Simulation summary

crystal	space group	case	method	remark	result
HfIrSb	P42/mmc	-	optPBE-vdW	-	density of states within about 0.4 eV of the Fermi level 0.560 states/eV per atom; energy relative to the F-43m order 335.0 meV/atom
Cr2MoAg12	I4/m	-	r²SCAN	-	density of states within about 0.4 eV of the Fermi level 0.405 states/eV per atom; spin polarisation near the Fermi level 15.93 %; largest spin moment on one atom 4.051 μB
NbW3Se7Te	P3m1	-	optB88-vdW	-	density of states within about 0.4 eV of the Fermi level 0.265 states/eV per atom
WMo2TiSe8	P3m1	under uniaxial strain of +3.6% in the [11-20] direction, other dimensions fixed	BEEF-vdW	-	density of states within about 0.4 eV of the Fermi level 0.195 states/eV per atom; energy relative to the unstrained cell 11.49 meV/atom; uniaxial stress, positive in tension 4.474 GPa
Sc4Ir3RhPt4Zn4	P-43m	-	SCAN+rVV10	-	density of states within about 0.4 eV of the Fermi level 0.297 states/eV per atom
Nb6Co7 mu phase	-	pressure: 10 GPa	GGA-PBEsol	-	density of states within about 0.4 eV of the Fermi level 1.221 states/eV per atom; spin polarisation near the Fermi level -0.88 %; largest spin moment on one atom 0.284 μB
Fe13Ge3	Pm-3m	+0.75% biaxial strain in the (001) plane	HSE	-	density of states within about 0.4 eV of the Fermi level 0.333 states/eV per atom; spin polarisation near the Fermi level -28.76 %; largest spin moment on one atom 3.043 μB
RhSn4	P3121	at 1 GPa	HSE	-	density of states within about 0.4 eV of the Fermi level 0.245 states/eV per atom
NbMoS4	P-3m1	-	r²SCAN	-	density of states within about 0.4 eV of the Fermi level 0.354 states/eV per atom
Y6As5S	C2/m	+1% biaxial strain parallel to (001)	GGA-PBEsol	-	density of states within about 0.4 eV of the Fermi level 0.169 states/eV per atom; energy relative to the unstrained cell 1.955 meV/atom; mean in-plane stress, positive in tension 1.475 GPa
RuIrNi4Al2C	P4/mmm	-	optPBE-vdW	-	density of states within about 0.4 eV of the Fermi level 0.648 states/eV per atom
Ta10Nb3	P-1	-	r²SCAN	-	density of states within about 0.4 eV of the Fermi level 1.280 states/eV per atom
triplatinum tetroxide (Pt3O4)	Pm-3n	-1.5% [001] uniaxial strain	SG4	doubtful	density of states within about 0.4 eV of the Fermi level 0.653 states/eV per atom
Ba3NbFe2S9	P-3m1	pressure: 2 GPa	r²SCAN	-	density of states within about 0.4 eV of the Fermi level 0.417 states/eV per atom; spin polarisation near the Fermi level -26.71 %; largest spin moment on one atom 3.415 μB
WCu6Al5	Cmmm	-	r2SCAN+rVV10+SOC	-	density of states within about 0.4 eV of the Fermi level 0.347 states/eV per atom
VFe2C	Pna21	-	BEEF-vdW	-	density of states within about 0.4 eV of the Fermi level 0.913 states/eV per atom; spin polarisation near the Fermi level -21.40 %; largest spin moment on one atom 1.074 μB
Sc3CoRh2Pt6	C2/m	-3.6% (001) biaxial strain, out-of-plane dimension fixed	r²SCAN	-	density of states within about 0.4 eV of the Fermi level 0.608 states/eV per atom; spin polarisation near the Fermi level -10.04 %; largest spin moment on one atom 1.986 μB; mean in-plane stress, positive in tension -22.18 GPa
ScTi2B6	P6/mmm	at the lattice parameters of ScV2B6	DFT-LDA	-	density of states within about 0.4 eV of the Fermi level 0.189 states/eV per atom
Au2Sn3Pb	Pn-3m	-	HISS	doubtful	density of states within about 0.4 eV of the Fermi level 0.499 states/eV per atom
MgCdSc3Ag	I4/mmm	-	GGA-PBEsol	-	density of states within about 0.4 eV of the Fermi level 1.022 states/eV per atom
La8Sb3As2S3	C2/m	-1% [001] uniaxial strain	optB88-vdW	-	density of states within about 0.4 eV of the Fermi level 0.396 states/eV per atom
TiAg6Al5	Cmmm	-	r²SCAN	-	density of states within about 0.4 eV of the Fermi level 0.407 states/eV per atom
Cr6FeCoB4	Amm2	+1.6% (001) biaxial strain, out-of-plane dimension fixed	GGA-PBEsol	-	density of states within about 0.4 eV of the Fermi level 0.793 states/eV per atom; energy relative to the unstrained cell 10.13 meV/atom; mean in-plane stress, positive in tension 11.16 GPa
W4CoGaS8	F-43m	at the lattice parameters of Cr4CoGaS8	r²SCAN	-	density of states within about 0.4 eV of the Fermi level 0.513 states/eV per atom